Calculated properties

(101) surface of α-cristobalite SiO2 with a single-silanol density of 4.9 nm⁻², C atom (in C4H12NSi; bonded to 3 H and N; one of 2 alike) of the adsorbed product of the step O-H* + SiMe2(NMe2)2 → O-SiMe2(NMe2)* + HNMe2, θ = 0.61 nm⁻²
functional: r²SCAN ΔSCF on r²SCAN+rVV10 geometries
remark: not checked against measurements; the product may have lower forms
ΔBE(C 1s) relative to C bonded to 3 H and 1 N in Me2Si(NMe2)2(g): 0.25 eV
ΔBE_initial(C 1s) vs. C bonded to 3 H and N in SiMe2(NMe2)2(g): 0.86 eV
core-hole screening component of the C 1s XPS chemical shift (relative to C with 3 H and one N as bonded neighbors in SiMe2(NMe2)2 vapor): -0.61 eV

bare a-InGaZnO4 surface, C atom (in CH3Al; bonded to 3 H and Al) of the adsorbed product of the step AlMe2* → AlMe* + Me* (earlier: AlMe3 monomer dissociates at its bond to Me), θ = 0.86 nm⁻²
functional: PBEsol ΔSCF on r²SCAN+rVV10 geometries
remark: not checked against measurements; one small patch, and a learned potential made the glass; the product may have lower forms
chemical shift of the carbon 1s binding energy relative to carbon bound to 3 H and Al in vapour-phase trimethylaluminium: 0.00 eV

HfO2(-111) (monoclinic, clean surface), C atom (bonded to 3 H and Si; one of 6 alike) of intact adsorbed SiMe3(NHSiMe3), θ = 0.76 nm⁻²
functional: HSE06 ΔSCF on r²SCAN+rVV10 geometries
remark: not checked against measurements; at best metastable, as a reacted form is lower
core-level C 1s binding-energy shift (relative to C bonded to 3 H and Si in gaseous SiMe3(NHSiMe3)): 0.27 eV

ZrO2(-111) (monoclinic, hydroxylated, bridging OH at 4.5 nm⁻²), C atom (in C6H18N3O3Zr; bonded to 2 H, N and O) of the adsorbed product of the step O-Zr(NMe2)3* + O3 → O-Zr(NMe2)2(NMeCH2-OOOH)* (earlier: Zr(NMe2)4 binds at O-H and loses NMe2 as HNMe2), θ = 0.75 nm⁻²
functional: PBEsol ΔSCF on r²SCAN+rVV10 geometries
remark: not checked against measurements; the product may have lower forms
C 1s core-electron binding energy shift (ΔCEBE) from C attached to 3 H and one N in gaseous Zr(N(CH3)2)4: 0.72 eV

Si(100)-(2×1), with one H on each dimer atom, C atom (in C4H10AlO; bonded to H, O and 2 C) of the adsorbed product of the step Si-H* + AlMe2(OiPr) → Si-AlMe(OiPr)* + CH4, coverage 0.85 per nm²
functional: r²SCAN ΔSCF on r²SCAN+rVV10 geometries
remark: not checked against measurements; the product may have lower forms
carbon 1s core-electron binding energy shift (ΔCEBE) relative to C bonded to H, O and 2 C in gaseous (CH3)2AlOCH(CH3)2: -1.03 eV
initial-state part of the C 1s shift (relative to C bonded to H, O and 2 C in gaseous AlMe2(OiPr)): 0.30 eV
final-state (screening) part of the C 1s shift (relative to C bonded to H, O and 2 C in gaseous AlMe2(OiPr)): -1.33 eV

bare (0001)-oriented ruthenium surface, C atom (bonded to 3 H and C; one of 3 alike) of intact adsorbed tBuNH2, θ = 0.99 nm⁻²
functional: r²SCAN ΔSCF on r²SCAN+rVV10 geometries
remark: not checked against measurements
core-level C 1s binding-energy shift (relative to C bonded to 3 H and C in gaseous tBuNH2, after adding the adsorbate-free surface's work function): -0.64 eV
initial-state part of the C 1s shift (relative to C bonded to 3 H and C in gaseous tBuNH2, after adding the adsorbate-free surface's work function): 1.77 eV
final-state (screening) part of the C 1s shift (relative to C bonded to 3 H and C in gaseous tBuNH2, after adding the adsorbate-free surface's work function): -2.41 eV

(2×2) phase of fcc-site O on Ir(111) at 1/4 ML coverage, C atom (bonded to O and 2 C) of intact adsorbed acetylacetone (enol), θ = 0.98 nm⁻²
functional: r²SCAN ΔSCF on r²SCAN+rVV10 geometries
remark: not checked against measurements; a bond of the surface opens
core-level C 1s binding-energy shift (relative to C bonded to O and 2 C in gaseous Hacac, 1.25, 1.43 and 1.50 Å from its heavy neighbours, after adding the adsorbate-free surface's work function): -1.46 eV
initial-state part of the C 1s shift (relative to C bonded to O and 2 C in gaseous Hacac, 1.25, 1.43 and 1.50 Å from its heavy neighbours, after adding the adsorbate-free surface's work function): 1.30 eV
final-state (screening) part of the C 1s shift (relative to C bonded to O and 2 C in gaseous Hacac, 1.25, 1.43 and 1.50 Å from its heavy neighbours, after adding the adsorbate-free surface's work function): -2.76 eV

β-Si3N4(0001) with 6.0 NH2 and 6.0 NH per nm², C atom (in C8H24N4Ta; bonded to 3 H and N; one of 8 alike) of the adsorbed product of the step N-H* + Ta(NMe2)5 → N-Ta(NMe2)4* + HNMe2, coverage 0.67 per nm²
functional: HSE06 ΔSCF on r²SCAN+rVV10 geometries
remark: not checked against measurements; the product may have lower forms
core-level C 1s binding-energy shift (relative to C bonded to 3 H and N in gaseous Ta(NMe2)5): -1.23 eV

Al2O3(0001) (α phase, clean surface), C atom (bonded to 3 H and C) of intact adsorbed EtCOOH, θ = 0.73 nm⁻²
functional: HSE06 ΔSCF on r²SCAN+rVV10 geometries
remark: not checked against measurements; at best metastable, as a reacted form is lower
core-level C 1s binding-energy shift (relative to C bonded to 3 H and C in gaseous EtCOOH): -0.10 eV

adsorbate-free cubic-phase TaN(100) with structural distortion, C atom (bonded to 3 H and C; one of 2 alike) of intact adsorbed acetylacetone (enol), θ = 0.65 nm⁻²
functional: r²SCAN ΔSCF on r²SCAN+rVV10 geometries
remark: not checked against measurements; the thin slab distorts; the surface is metastable, as it has a lower form; the slab is probably too thin, so it may be 0.4 eV off; at best metastable, as a reacted form is lower
core-level C 1s binding-energy shift (relative to C bonded to 3 H and C in gaseous Hacac, 1.49 Å from its heavy neighbour, after adding the adsorbate-free surface's work function): -2.58 eV
initial-state part of the C 1s shift (relative to C bonded to 3 H and C in gaseous Hacac, 1.49 Å from its heavy neighbour, after adding the adsorbate-free surface's work function): -0.51 eV
final-state (screening) part of the C 1s shift (relative to C bonded to 3 H and C in gaseous Hacac, 1.49 Å from its heavy neighbour, after adding the adsorbate-free surface's work function): -2.07 eV

bare (110)-oriented molybdenum surface, C atom (bonded to H, O and C, and to Mo of the surface) of intact adsorbed benzaldehyde, θ = 0.89 nm⁻²
functional: RPBE ΔSCF on r²SCAN+rVV10 geometries
remark: not checked against measurements
core-level C 1s binding-energy shift (relative to C bonded to H, O and C in gaseous benzaldehyde, after adding the adsorbate-free surface's work function): -2.65 eV

bare, unpassivated (110) NiAl, C atom (bonded to 3 H and C; 4.0 Å above the adsorbate-free surface's top heavy atom) of intact adsorbed iPrOH, θ = 1.08 nm⁻²
functional: RPBE ΔSCF on r²SCAN+rVV10 geometries
remark: not checked against measurements; the hole is probably overscreened in this small cell; a charge-transfer final state, so the main line may lie higher
core-level C 1s binding-energy shift (relative to C bonded to 3 H and C in gaseous iPrOH, after adding the adsorbate-free surface's work function): 0.08 eV